DFT results

We ran r2SCAN+rVV10 on orthorhombic CaPtGa (space group Pnma) and found that its formation energy from the elements is -1.0 eV/atom. We ran r2SCAN on antiperovskite Sc3TlC and found that its incompressibility is 105 GPa. When rhombohedral cesium dicyanamide (space group R3) (no spin) is calculated with r2SCAN, the elastic shear modulus is 31 GPa and the Young modulus is 77 GPa. When cubic VCrRh6 (space group Fm-3m) (u: 5.2, double counting: fixed, kelvin: 600) is calculated with PBEsol+DMFT at 600 K with U = 5.2 eV and a fixed double counting, paramagnetic, the energy gap from paramagnetic DMFT is 0.0 eV, the mass renormalisation factor within DMFT is 2.4, the DMFT Sommerfeld coefficient C_el/T per formula unit is 50.1 mJ/(mol K²), the maximum persistent local moment μ_loc (one Cartesian component, paramagnetic DMFT) is 2.0 μ_B and the largest instantaneous local magnetic moment along one axis from DMFT is 2.83 μ_B. Experimentally, As2TeSe2 (amorphous) has an optical gap of 1.01 eV (optical absorption edge). When monoclinic As2TeSe2 (space group Cm) is calculated with HSE06, the calculated E_g is 1.1 eV. Experiment gives Fe2Co (phase not stated) a saturation magnetisation of 2.43 T (298 K, saturation induction, approximate composition). We ran PBE on tetragonal Fe2Co (space group I4/mcm) and found that its max. atomic moment is 2.68 μ_B, its magnetization is 2.16 T, its Fermi-level spin polarization magnitude is 65 % and its E(lowest non-FM order) − E(FM) is 75 meV per magnetic atom. We ran r2SCAN+rVV10 on half-Heusler VRuSb and found that its formation energy from the elements is -0.3 eV/atom. When tetragonal KLaS4 (space group I-42d) is calculated with HSE06, the calculated direct band gap is 3.24 eV. We ran r2SCAN+rVV10 on RuReCl7 (space group C2) and found that its max. atomic moment is 1.20 μ_B, its magnetization is 0.00 T and its E(lowest non-FM order) − E(FM) is -3 meV per magnetic atom. We ran r2SCAN on tetragonal CeNi2Sn2 (space group I4/mmm) and found that its crystallographic density D_x is 8.05 g/cc, its decomposition energy (negative if stable) is 62 meV atom⁻¹, its cohesive energy is 4.44 eV/atom and its DOS at E_F is 0.82 per eV per atom. When tetragonal ZrTi2Sn (space group P42/mmc) (no spin) is calculated with r2SCAN, the elastic shear modulus is 38 GPa and the Young modulus is 104 GPa. We ran r2SCAN on tetragonal LaIr2Al2 (space group P4/nmm) and found that its atomic volume is 19 Å³/atom. When tetragonal YTiOs (space group P4/nmm) is calculated with PBE, the crystallographic density D_x is 8.65 g/cc, the decomposition energy (negative if stable) is 149 meV atom⁻¹, the cohesive energy is 6.28 eV/atom and the DOS at E_F is 1.63 per eV per atom. We ran PBE on trigonal BaMgAsH (space group P31m) and found that its atomic volume is 22 Å³/atom. We ran PBE on BaPbMn2O6 (space group P63/mmc) and found that its incompressibility is 122 GPa. When tetragonal Ti2Ni2InSb (space group P-4m2) is calculated with r2SCAN, the calculated direct band gap is 0.50 eV. We ran r2SCAN+U on Mg3V2O5 (space group R3m) and found that its crystallographic density D_x is 4.40 g/cc and its decomposition energy (negative if stable) is 8 meV atom⁻¹. We ran r2SCAN+rVV10 on monoclinic CsNbI6 (space group C2/c) (gap: HSE06, wavelength: 589, thickness: 500) and found that its calculated E_P at the smallest direct gap is 0.11 eV. We ran r2SCANh on orthorhombic magnesium tin nitride (space group Pmn21) and found that its magnetic moment is 0.0 μB/atom. We ran PBE on orthorhombic WFe2B2 (space group Pmc21) and found that its magnetic moment is 0.0 μB/atom. When orthorhombic CsFeO2 (space group P212121) (transition: Néel) is calculated with r2SCAN+U fit to orders, Monte Carlo, the T_N from exchange constants fitted to spin-configuration energies is 849 K. When tetragonal ordered Li2Cd3Se2.5S1.5 (space group P-4m2) is calculated with r2SCAN, the incompressibility is 48 GPa. When Na2BeSnS4 (space group I-4) is calculated with r2SCAN, the crystallographic density D_x is 2.79 g/cc, the decomposition energy (negative if stable) is 41 meV atom⁻¹ and the cohesive energy is 3.67 eV/atom. When Li3CdNb2O4 (space group R-3m) is calculated with r2SCAN, the atomic volume is 11 Å³/atom.